First-principles data

At the r2SCAN+rVV10 level, an inhibitor layer of phenylphosphonic acid (bound by PhPO3H2 + OH* → PC6H6O3* + H2O) on amorphous SiO2 with 4.1 OH per nm² (1.45 nm² cell) (remark: this method missed its lab check on layers' densities and losses; one patch of a glass that a learned potential made; the slab has a lower form) shows a maximum coverage before sites run out or added molecules gain over 0.8 eV less than the first of 3.4 molecules per nm².

According to RPBE//r2SCAN+rVV10, an inhibitor layer of (dimethylamino)trimethylsilane (bound by SiMe3(NMe2) → SiC5H14N* + ½ H2) on clean (110) facet of W (1.48 nm² cell) (remark: r2SCAN+rVV10 missed its lab check on layers' densities and losses) has a maximum coverage before sites run out or added molecules gain over 1.2 eV less than the first of 2.0 molecules per nm².